Relaxed structures from a DFT study of interstitial O near the interface of amorphous HfO2 on monolayer MoS2

They can include metastable forms and reference structures, such as a clean host or a free molecule. Learned potentials proposed many of the starting structures, and made any amorphous part.

A periodic cell (H8Hf46Mo16O97S32, charge -2), relaxed in r2SCAN+rVV10:
199
Lattice="12.6898 0 0 0 10.9897 0 0 0 19.6023" pbc="T T T"
S 1.251 1.364 1.53
S 4.408 1.369 1.532
S 7.585 1.37 1.511
S 10.777 1.373 1.538
S 2.826 4.106 1.546
S 5.995 4.111 1.516
S 9.191 4.104 1.522
S 12.363 4.105 1.514
S 1.26 6.849 1.499
S 10.767 6.849 1.488
S 4.4 6.872 1.54
S 7.587 6.863 1.502
S 2.848 9.621 1.516
S 5.996 9.621 1.543
S 9.178 9.638 1.524
S 12.368 9.614 1.485
Mo 10.783 8.683 3.037
Mo 12.359 0.437 3.081
Mo 2.829 0.451 3.096
Mo 6.003 0.458 3.089
Mo 9.172 0.465 3.079
Mo 1.246 3.191 3.101
Mo 4.421 3.198 3.092
Mo 7.59 3.202 3.067
Mo 10.777 3.208 3.091
Mo 2.833 5.944 3.091
Mo 6.005 5.949 3.068
Mo 12.357 5.947 3.054
Mo 9.177 5.951 3.059
Mo 1.257 8.684 3.053
Mo 4.419 8.698 3.092
Mo 7.585 8.691 3.065
S 1.231 1.349 4.648
S 7.585 1.38 4.64
S 10.756 1.364 4.641
S 6.015 4.125 4.629
S 9.174 4.129 4.63
S 12.355 4.14 4.639
S 1.247 6.863 4.629
S 4.43 6.86 4.64
S 7.596 6.866 4.618
S 10.76 6.861 4.6
S 2.823 9.598 4.641
S 6.014 9.609 4.649
S 9.191 9.582 4.582
S 12.364 9.576 4.597
S 4.418 1.367 4.654
S 2.843 4.115 4.658
H 9.017 10.109 6.694
H 11.222 7.444 7.021
H 9.025 3.406 7.132
O 2.487 2.05 7.21
O 11.909 10.681 7.249
O 12.07 2.581 7.326
H 6.306 5.439 7.447
O 12.123 7.536 7.354
O 9.158 10.794 7.357
Hf 10.726 1.204 7.549
O 6.719 6.316 7.546
O 1.603 4.788 7.597
O 3.633 6.653 7.642
O 5.335 3.894 7.789
O 4.306 9.822 7.817
O 8.959 2.808 7.896
O 1.903 9.812 7.96
Hf 3.1 0.544 8.329
O 5.173 1.111 8.261
Hf 1.043 2.88 8.339
Hf 3.604 4.751 8.28
O 11.023 5.022 8.295
Hf 12.651 9.304 8.406
O 7.576 8.993 8.484
Hf 0.11 5.846 8.566
Hf 3.244 8.256 8.648
Hf 6.604 2.602 8.669
Hf 5.98 10.224 8.856
O 1.282 7.55 9.05
O 7.502 0.686 9.243
O 1.066 1.14 9.3
Hf 7.236 7.054 9.261
O 10.48 0.72 9.438
O 9.143 6.472 9.409
O 10.72 8.866 9.41
Hf 9.112 10.063 9.424
O 7.502 4.423 9.538
O 2.977 3.217 9.569
Hf 9.632 4.435 9.583
O 5.309 8.115 9.56
O 0.569 4.287 9.868
O 3.743 5.554 10.154
O 3.186 0.171 10.329
O 0.443 9.741 10.343
O 12.199 6.571 10.447
O 5.96 2.56 10.523
O 11.118 3.211 10.549
O 3.061 8.296 10.764
O 5.792 10.591 10.782
O 8.464 8.544 10.871
O 8.553 2.661 11.001
Hf 10.236 7.364 11.003
O 6.534 6.242 11.072
Hf 1.187 0.53 11.196
Hf 0.838 7.983 11.205
Hf 10.319 1.593 11.313
Hf 4.65 6.999 11.281
O 8.887 10.946 11.313
Hf 7.111 1.073 11.44
O 10.246 5.342 11.352
Hf 3.001 3.998 11.461
Hf 6.896 4.187 11.56
Hf 12.217 4.699 11.65
Hf 4.049 10.194 11.894
O 1.556 5.387 11.966
O 1.848 2.297 12.076
O 11.642 8.317 12.139
O 12.062 0.776 12.169
O 4.942 4.284 12.266
O 5.283 8.615 12.473
O 2.072 10.223 12.483
Hf 8.293 9.294 12.797
O 4.576 0.655 13.041
O 6.867 2.447 13.043
O 8.229 4.684 13.047
O 9.303 7.389 13.036
O 3.762 6.615 13.083
O 1.451 7.877 13.06
O 7.16 10.885 13.184
O 9.817 1.7 13.273
O 12.334 3.523 13.314
O 12.104 6.076 13.442
O 9.971 9.851 13.553
O 2.89 3.998 13.674
Hf 1.893 6.098 13.998
Hf 11.222 0.372 14.118
Hf 1.384 2.598 14.123
O 6.063 5.966 14.141
Hf 11.083 7.926 14.188
Hf 8.552 3.024 14.284
Hf 5.048 7.743 14.329
O 7.204 8.342 14.408
Hf 1.645 9.442 14.422
Hf 5.935 0.881 14.471
Hf 4.748 4.429 14.453
Hf 8.101 6.3 14.474
O 12.298 9.625 14.552
O 1.762 0.562 14.655
O 3.655 9.214 14.772
Hf 11.589 4.781 15.023
O 4.841 2.482 15.164
O 0.984 4.61 15.226
O 9.991 6.074 15.205
O 12.491 1.791 15.306
O 10.224 3.276 15.385
O 3.57 5.829 15.398
O 1.659 7.543 15.409
O 7.564 1.766 15.544
O 7.781 4.491 15.522
O 5.787 10.329 15.709
O 10.202 0.58 15.77
O 12.054 6.942 15.887
O 9.912 8.66 15.883
O 2.299 2.63 16.084
O 5.228 7.817 16.35
O 7.72 6.913 16.478
O 5.323 4.509 16.604
Hf 7.137 8.892 16.584
O 1.684 9.72 16.628
Hf 1.29 0.761 16.703
Hf 3.91 9.528 16.846
Hf 11.246 2.168 16.994
O 11.882 4.196 17.001
Hf 4.264 2.459 17.13
Hf 1.269 4.042 17.229
O 3.354 0.559 17.326
Hf 10.531 7.034 17.338
Hf 0.786 7.695 17.27
Hf 10.314 10.172 17.254
O 8.122 10.504 17.291
O 12.091 0.281 17.386
Hf 7.223 5.076 17.355
Hf 3.87 6.046 17.393
Hf 7.775 1.559 17.52
O 1.816 5.924 17.69
O 11.747 8.822 17.687
O 3.145 7.973 17.87
O 5.82 1.549 17.955
O 0.565 2.322 18.003
O 3.306 3.993 18.058
O 5.699 9.423 18.144
O 9.761 1.447 18.155
O 7.763 3.426 18.218
O 9.184 5.622 18.197
O 9.151 8.421 18.272
O 12.083 6.558 18.426
O 5.7 6.122 18.543
H 5.915 10.302 18.492
H 9.544 4.835 18.621
H 5.872 6.988 18.932
H 8.958 8.337 19.21

A periodic cell (H8Hf46Mo16O97S32), relaxed in r2SCAN+rVV10:
199
Lattice="12.6898 0 0 0 10.9897 0 0 0 19.6023" pbc="T T T"
S 1.189 1.381 1.547
S 4.352 1.385 1.54
S 7.536 1.385 1.531
S 5.945 4.124 1.528
S 12.305 4.119 1.544
S 1.202 6.863 1.519
S 4.346 6.885 1.542
S 7.538 6.882 1.514
S 10.71 6.851 1.535
S 2.784 9.636 1.523
S 12.303 9.633 1.509
S 9.104 9.668 1.55
S 10.715 1.391 1.572
S 2.768 4.12 1.559
S 9.137 4.12 1.552
S 5.941 9.64 1.553
Mo 2.773 0.467 3.103
Mo 5.944 0.475 3.1
Mo 9.111 0.48 3.113
Mo 12.301 0.453 3.104
Mo 1.191 3.207 3.121
Mo 4.366 3.212 3.1
Mo 7.534 3.217 3.088
Mo 10.72 3.226 3.122
Mo 2.78 5.959 3.099
Mo 5.952 5.966 3.075
Mo 9.114 5.965 3.086
Mo 12.307 5.961 3.086
Mo 1.198 8.7 3.066
Mo 4.36 8.714 3.094
Mo 7.526 8.707 3.079
Mo 10.716 8.704 3.06
S 5.955 4.144 4.639
S 1.203 6.881 4.646
S 4.376 6.879 4.643
S 7.53 6.885 4.634
S 10.701 6.879 4.624
S 2.769 9.613 4.647
S 9.124 9.595 4.607
S 12.306 9.589 4.613
S 1.181 1.362 4.663
S 4.361 1.382 4.662
S 7.518 1.396 4.664
S 10.701 1.378 4.67
S 2.795 4.132 4.668
S 9.112 4.144 4.658
S 12.305 4.155 4.667
S 5.95 9.625 4.657
H 9.013 10.122 6.7
H 11.256 7.455 6.954
H 9.012 3.399 7.126
O 2.51 2.07 7.197
O 12.06 2.594 7.322
O 12.137 7.546 7.34
O 11.903 10.702 7.251
H 6.316 5.42 7.433
O 9.161 10.795 7.375
Hf 10.715 1.22 7.549
O 6.737 6.291 7.548
O 1.608 4.792 7.583
O 3.648 6.639 7.643
O 5.352 3.888 7.793
O 4.32 9.829 7.802
O 8.957 2.813 7.902
O 1.912 9.822 7.943
Hf 3.118 0.557 8.305
O 5.198 1.109 8.253
Hf 1.044 2.883 8.305
Hf 3.612 4.735 8.258
O 11.031 5.029 8.286
Hf 12.659 9.319 8.372
Hf 0.12 5.855 8.536
O 7.597 8.986 8.483
Hf 3.25 8.264 8.606
Hf 6.619 2.597 8.655
Hf 6.001 10.22 8.83
O 1.291 7.556 9.035
Hf 7.249 7.052 9.241
O 7.522 0.681 9.268
O 1.071 1.143 9.27
O 9.154 6.463 9.412
O 10.735 8.857 9.412
Hf 9.132 10.061 9.423
O 10.478 0.731 9.453
O 7.526 4.399 9.548
O 5.326 8.106 9.533
O 2.984 3.202 9.56
Hf 9.652 4.436 9.565
O 0.567 4.282 9.839
O 3.761 5.525 10.15
O 3.192 0.194 10.314
O 0.439 9.755 10.321
O 12.222 6.565 10.442
O 5.982 2.549 10.526
O 11.127 3.201 10.552
O 3.076 8.309 10.723
O 5.801 10.572 10.763
O 8.48 8.536 10.871
Hf 10.254 7.359 10.978
O 8.56 2.647 11.057
O 6.536 6.225 11.063
Hf 1.194 0.536 11.154
Hf 4.658 7.002 11.222
Hf 0.858 7.999 11.156
Hf 10.321 1.591 11.325
O 10.272 5.34 11.35
O 8.909 10.928 11.34
Hf 7.117 1.052 11.428
Hf 3.029 3.973 11.437
Hf 6.911 4.174 11.544
Hf 12.238 4.688 11.605
Hf 4.062 10.194 11.856
O 1.571 5.342 11.95
O 1.829 2.3 12.066
O 11.659 8.317 12.14
O 12.074 0.771 12.185
O 4.963 4.225 12.284
O 2.082 10.223 12.444
O 5.28 8.595 12.453
Hf 8.307 9.286 12.781
O 4.585 0.65 13.024
O 3.791 6.551 13.048
O 9.318 7.385 13.036
O 1.52 7.86 12.996
O 6.885 2.421 13.08
O 8.243 4.676 13.057
O 7.154 10.856 13.179
O 9.835 1.678 13.323
O 12.326 3.537 13.332
O 12.167 6.101 13.449
O 9.968 9.82 13.627
O 2.88 3.979 13.675
Hf 1.904 6.075 13.948
Hf 11.252 0.331 14.095
Hf 1.375 2.599 14.089
O 6.081 5.939 14.169
Hf 11.121 7.937 14.155
Hf 8.546 3.006 14.282
Hf 5.032 7.7 14.274
Hf 1.688 9.428 14.345
Hf 5.94 0.891 14.441
Hf 4.745 4.409 14.423
Hf 8.106 6.287 14.438
O 7.208 8.314 14.401
O 12.346 9.609 14.537
O 1.782 0.575 14.611
O 3.69 9.209 14.728
Hf 11.624 4.822 14.986
O 4.85 2.479 15.157
O 0.988 4.601 15.245
O 10.007 6.094 15.173
O 12.493 1.734 15.34
O 1.663 7.532 15.339
O 10.249 3.302 15.388
O 3.576 5.815 15.392
O 7.818 4.503 15.535
O 7.607 1.726 15.588
O 5.789 10.356 15.718
O 10.35 0.531 15.843
O 12.05 7.007 15.889
O 10 8.69 16.02
O 2.308 2.631 16.088
O 5.237 7.804 16.304
Hf 7.054 8.881 16.529
O 1.769 9.72 16.537
Hf 1.406 0.753 16.642
O 5.328 4.474 16.625
O 7.838 6.962 16.558
Hf 3.933 9.522 16.8
Hf 11.201 2.256 16.909
O 11.848 4.293 17.031
Hf 4.292 2.503 17.121
Hf 1.247 4.024 17.221
Hf 10.408 6.99 17.21
Hf 0.887 7.759 17.212
O 3.394 0.566 17.273
Hf 7.241 5.065 17.361
Hf 3.848 6.015 17.389
Hf 10.214 10.233 17.386
O 8.116 10.384 17.407
Hf 7.742 1.517 17.565
O 1.734 5.926 17.662
O 12.351 10.93 17.664
O 3.116 7.947 17.794
O 12.149 9.451 17.788
O 0.411 2.231 17.854
O 5.809 1.571 17.972
O 3.254 4.008 18.044
O 9.819 1.335 18.114
O 5.663 9.343 18.131
O 7.829 3.388 18.16
O 9.212 5.569 18.18
O 12.003 7.115 18.354
O 5.689 6.111 18.499
O 9.678 8.482 18.552
H 5.897 10.147 18.615
H 9.566 4.818 18.67
H 5.857 6.936 18.974
H 10.245 8.304 19.315

A periodic cell (H8Hf46Mo16O97S32), relaxed in r2SCAN+rVV10:
199
Lattice="12.6898 0 0 0 10.9897 0 0 0 19.6023" pbc="T T T"
S 1.394 1.39 1.546
S 7.709 1.392 1.511
S 10.918 1.396 1.538
S 6.123 4.137 1.53
S 9.328 4.121 1.518
S 12.509 4.124 1.53
S 1.403 6.877 1.527
S 7.712 6.884 1.505
S 10.914 6.866 1.487
S 2.987 9.647 1.539
S 12.518 9.64 1.495
S 9.325 9.657 1.51
S 4.54 1.396 1.554
S 2.969 4.132 1.574
S 4.533 6.901 1.567
S 6.129 9.647 1.558
Mo 9.312 5.97 3.049
Mo 10.924 8.707 3.031
Mo 2.966 0.475 3.117
Mo 6.138 0.483 3.102
Mo 9.308 0.486 3.068
Mo 12.492 0.461 3.088
Mo 1.384 3.214 3.121
Mo 4.559 3.222 3.116
Mo 7.727 3.226 3.067
Mo 10.912 3.228 3.092
Mo 2.971 5.969 3.117
Mo 6.142 5.974 3.084
Mo 12.496 5.966 3.071
Mo 1.395 8.711 3.074
Mo 4.558 8.724 3.114
Mo 7.729 8.715 3.065
S 7.729 1.405 4.639
S 10.88 1.383 4.641
S 6.163 4.148 4.644
S 9.311 4.153 4.627
S 7.742 6.891 4.621
S 10.888 6.885 4.591
S 9.336 9.608 4.576
S 12.494 9.602 4.608
S 1.357 1.369 4.659
S 4.557 1.39 4.676
S 2.98 4.138 4.685
S 12.483 4.156 4.653
S 1.378 6.888 4.652
S 4.573 6.885 4.664
S 2.961 9.623 4.663
S 6.164 9.633 4.661
H 9.056 10.118 6.696
H 11.205 7.451 6.991
O 2.47 2.035 7.222
H 9.03 3.393 7.162
O 12.045 2.578 7.329
O 11.868 10.664 7.267
H 6.269 5.413 7.428
O 12.093 7.52 7.363
O 9.133 10.809 7.365
O 6.682 6.288 7.545
Hf 10.709 1.202 7.594
O 1.566 4.763 7.593
O 3.611 6.625 7.61
O 5.305 3.873 7.781
O 4.278 9.804 7.809
O 8.945 2.791 7.922
O 1.871 9.79 7.963
Hf 3.074 0.52 8.321
O 5.15 1.087 8.254
Hf 1.017 2.853 8.338
Hf 3.568 4.732 8.251
O 10.981 4.968 8.337
Hf 12.623 9.292 8.408
Hf 0.064 5.815 8.54
O 7.551 8.982 8.463
Hf 3.216 8.23 8.613
Hf 6.567 2.581 8.651
Hf 5.959 10.208 8.833
O 1.259 7.513 9.039
Hf 7.182 7.057 9.239
O 7.487 0.673 9.258
O 0.996 1.119 9.309
O 9.075 6.409 9.409
O 10.673 8.842 9.396
Hf 9.079 10.07 9.42
O 10.465 0.71 9.489
O 5.276 8.097 9.546
O 2.952 3.198 9.567
O 7.466 4.355 9.557
Hf 9.588 4.373 9.617
O 0.555 4.259 9.881
O 3.677 5.553 10.136
O 3.135 0.202 10.322
O 12.153 6.532 10.412
O 0.411 9.706 10.367
O 5.928 2.526 10.519
O 11.101 3.165 10.609
O 3.029 8.303 10.731
O 8.413 8.547 10.844
O 5.772 10.571 10.766
Hf 10.171 7.344 10.922
O 8.545 2.632 11.067
O 6.467 6.212 11.057
Hf 1.122 0.526 11.206
Hf 0.833 7.92 11.156
Hf 4.593 6.987 11.261
O 8.866 10.928 11.345
Hf 7.083 1.062 11.435
Hf 10.308 1.547 11.406
Hf 2.912 4.001 11.422
O 10.226 5.329 11.37
Hf 6.82 4.154 11.546
Hf 12.175 4.682 11.615
Hf 4.026 10.206 11.845
O 1.491 5.442 11.937
O 1.735 2.33 12.083
O 11.592 8.24 12.091
O 12.043 0.753 12.301
O 4.851 4.231 12.266
O 5.21 8.601 12.462
O 2.077 10.278 12.49
Hf 8.263 9.314 12.775
O 4.527 0.647 13.034
O 8.177 4.675 13.02
O 9.246 7.396 12.973
O 1.522 7.902 12.992
O 6.826 2.438 13.05
O 3.74 6.547 13.096
O 7.109 10.882 13.194
O 9.829 1.685 13.384
O 12.257 3.598 13.372
O 12.165 6.146 13.539
O 9.928 9.85 13.601
O 2.748 4.04 13.675
Hf 1.802 6.107 13.957
Hf 11.049 7.905 14.045
Hf 1.261 2.643 14.124
O 5.998 5.954 14.153
Hf 11.214 0.31 14.289
Hf 8.512 3.017 14.275
Hf 5.005 7.748 14.307
O 12.296 9.492 14.315
Hf 4.622 4.468 14.412
Hf 8.02 6.289 14.366
O 7.153 8.329 14.373
Hf 1.636 9.472 14.351
Hf 5.875 0.915 14.452
O 1.594 0.583 14.648
O 3.606 9.179 14.798
O 4.74 2.521 15.128
Hf 11.547 4.85 15.096
O 9.94 6.167 15.114
O 0.91 4.637 15.303
O 1.469 7.585 15.349
O 12.39 1.868 15.425
O 3.453 5.869 15.432
O 10.151 3.375 15.472
O 7.76 4.535 15.492
O 7.471 1.835 15.554
O 5.724 10.365 15.716
O 10.068 0.713 15.884
O 9.758 8.768 15.915
O 2.207 2.64 16.106
O 11.932 6.86 16.094
O 5.249 7.835 16.327
O 12.082 10.358 16.341
O 7.812 6.929 16.445
O 5.255 4.521 16.599
Hf 7.098 8.905 16.563
O 1.753 9.731 16.65
Hf 1.277 0.785 16.684
Hf 3.924 9.56 16.835
Hf 11.11 2.284 17.029
Hf 4.206 2.546 17.095
O 11.766 4.305 17.139
Hf 10.132 7.151 17.09
Hf 0.772 7.837 17.176
O 8.029 10.59 17.215
O 3.328 0.614 17.263
Hf 1.168 4.069 17.273
Hf 7.17 5.105 17.308
Hf 3.777 6.06 17.412
Hf 10.108 10.249 17.352
Hf 7.7 1.617 17.525
O 12.041 0.185 17.596
O 1.517 6.035 17.765
O 3.097 7.956 17.803
O 5.761 1.689 17.952
O 0.42 2.312 17.976
O 3.17 4.098 18.025
O 11.533 8.368 18.026
O 7.853 3.495 18.136
O 9.719 1.356 18.24
O 9.123 5.733 18.239
O 8.847 8.529 18.223
O 5.68 9.379 18.154
O 5.638 6.151 18.484
H 5.918 10.181 18.638
H 9.489 4.96 18.683
H 5.796 7.002 18.915
H 8.695 8.333 19.154

A periodic cell (H8Hf46Mo16O97S32, charge -1, net moment 1 μB), relaxed in r2SCAN+rVV10:
199
Lattice="12.6898 0 0 0 10.9897 0 0 0 19.6023" pbc="T T T"
S 1.228 1.381 1.542
S 4.388 1.386 1.539
S 7.567 1.387 1.522
S 5.977 4.125 1.525
S 9.172 4.123 1.54
S 12.34 4.123 1.534
S 1.238 6.866 1.519
S 4.38 6.887 1.545
S 7.569 6.878 1.514
S 10.738 6.865 1.52
S 2.824 9.637 1.525
S 12.345 9.631 1.502
S 9.159 9.654 1.536
S 10.757 1.392 1.557
S 2.804 4.122 1.556
S 5.976 9.638 1.55
Mo 2.809 0.468 3.104
Mo 5.982 0.474 3.096
Mo 9.15 0.481 3.093
Mo 12.338 0.454 3.096
Mo 1.226 3.208 3.115
Mo 4.401 3.213 3.1
Mo 7.57 3.218 3.08
Mo 10.755 3.226 3.11
Mo 2.814 5.959 3.1
Mo 5.984 5.965 3.076
Mo 9.152 5.966 3.08
Mo 12.336 5.964 3.076
Mo 1.236 8.701 3.066
Mo 4.398 8.715 3.098
Mo 7.564 8.707 3.075
Mo 10.76 8.701 3.056
S 5.993 4.142 4.638
S 9.15 4.143 4.649
S 1.231 6.88 4.643
S 4.41 6.878 4.647
S 7.568 6.885 4.631
S 10.737 6.879 4.621
S 2.806 9.615 4.65
S 9.165 9.599 4.594
S 12.345 9.593 4.612
S 1.214 1.365 4.659
S 4.399 1.382 4.661
S 7.562 1.395 4.652
S 10.735 1.378 4.656
S 2.826 4.131 4.667
S 12.336 4.155 4.657
S 5.992 9.626 4.657
H 9.018 10.116 6.695
H 11.238 7.448 7.004
H 9.027 3.405 7.133
O 2.5 2.051 7.204
O 12.075 2.586 7.324
O 11.917 10.688 7.253
H 6.313 5.432 7.442
O 12.134 7.537 7.352
O 9.169 10.794 7.364
Hf 10.732 1.21 7.549
O 6.725 6.308 7.55
O 1.613 4.785 7.592
O 3.649 6.645 7.64
O 5.347 3.889 7.788
O 4.321 9.818 7.812
O 8.964 2.812 7.902
O 1.915 9.808 7.955
Hf 3.114 0.542 8.317
O 5.188 1.107 8.255
Hf 1.052 2.876 8.328
Hf 3.615 4.744 8.272
O 11.031 5.019 8.297
Hf 12.664 9.307 8.394
O 7.588 8.988 8.483
Hf 0.119 5.843 8.553
Hf 3.258 8.252 8.635
Hf 6.614 2.599 8.662
Hf 5.995 10.222 8.846
O 1.298 7.543 9.043
O 7.517 0.684 9.249
O 1.07 1.136 9.29
Hf 7.241 7.051 9.257
O 10.489 0.722 9.443
O 9.149 6.464 9.409
O 10.731 8.861 9.409
Hf 9.125 10.063 9.42
O 7.51 4.418 9.543
O 2.988 3.209 9.565
Hf 9.641 4.429 9.579
O 5.32 8.108 9.56
O 0.58 4.281 9.861
O 3.756 5.545 10.154
O 3.192 0.178 10.319
O 0.452 9.736 10.338
O 12.213 6.564 10.439
O 5.972 2.555 10.523
O 11.131 3.206 10.551
O 3.072 8.295 10.755
O 5.804 10.587 10.775
O 8.476 8.542 10.868
O 8.567 2.657 11.012
Hf 10.247 7.36 10.98
O 6.54 6.238 11.079
Hf 1.193 0.528 11.182
Hf 0.863 7.975 11.179
Hf 10.331 1.589 11.316
Hf 4.656 6.994 11.274
O 8.902 10.941 11.319
Hf 7.124 1.068 11.434
Hf 3.013 3.987 11.448
O 10.263 5.341 11.351
Hf 6.903 4.179 11.553
Hf 12.229 4.693 11.632
Hf 4.062 10.197 11.872
O 1.569 5.383 11.954
O 1.847 2.295 12.073
O 11.661 8.305 12.133
O 12.075 0.772 12.181
O 4.95 4.269 12.275
O 5.283 8.615 12.469
O 2.088 10.227 12.473
Hf 8.31 9.296 12.786
O 4.58 0.647 13.041
O 6.884 2.439 13.049
O 8.241 4.681 13.046
O 9.321 7.388 13.028
O 1.481 7.873 13.036
O 3.783 6.598 13.096
O 7.168 10.878 13.181
O 9.836 1.7 13.288
O 12.338 3.534 13.321
O 12.137 6.084 13.459
O 9.992 9.841 13.553
O 2.881 3.996 13.67
Hf 1.896 6.082 13.972
Hf 11.232 0.364 14.121
Hf 1.381 2.595 14.111
Hf 11.118 7.927 14.141
O 6.067 5.965 14.165
Hf 8.564 3.019 14.286
Hf 5.063 7.752 14.319
Hf 4.74 4.431 14.447
Hf 8.1 6.295 14.438
O 7.218 8.333 14.401
Hf 1.66 9.443 14.388
Hf 5.944 0.884 14.458
O 1.747 0.555 14.648
O 12.314 9.61 14.553
O 3.656 9.2 14.785
Hf 11.608 4.788 15.032
O 4.843 2.484 15.157
O 0.986 4.603 15.236
O 9.999 6.095 15.195
O 12.49 1.796 15.319
O 10.237 3.288 15.411
O 3.547 5.804 15.42
O 1.645 7.536 15.374
O 7.801 4.502 15.518
O 7.569 1.774 15.551
O 5.791 10.326 15.699
O 10.207 0.574 15.777
O 12.044 6.945 15.908
O 9.92 8.697 15.898
O 2.304 2.614 16.08
O 5.261 7.814 16.342
O 7.812 6.927 16.487
O 5.33 4.499 16.611
Hf 7.137 8.895 16.578
O 1.684 9.704 16.619
Hf 1.295 0.748 16.692
Hf 3.931 9.528 16.837
Hf 11.252 2.171 16.995
O 11.88 4.244 17.048
Hf 4.268 2.462 17.116
Hf 1.277 4.026 17.222
Hf 10.379 7.069 17.182
Hf 0.846 7.725 17.217
O 3.36 0.549 17.305
Hf 7.233 5.077 17.346
Hf 10.286 10.215 17.297
O 8.12 10.514 17.274
O 12.095 0.229 17.378
Hf 3.859 6.021 17.403
Hf 7.769 1.565 17.524
O 1.746 5.93 17.715
O 3.132 7.952 17.822
O 11.758 8.759 17.78
O 5.819 1.561 17.948
O 0.539 2.307 17.975
O 3.288 4.003 18.044
O 5.702 9.411 18.14
O 9.779 1.385 18.152
O 7.8 3.434 18.198
O 9.21 5.624 18.17
O 9.148 8.457 18.275
O 5.701 6.122 18.521
O 11.991 6.778 18.472
H 5.915 10.272 18.53
H 9.598 4.867 18.623
H 5.865 6.971 18.952
H 9.028 8.309 19.218
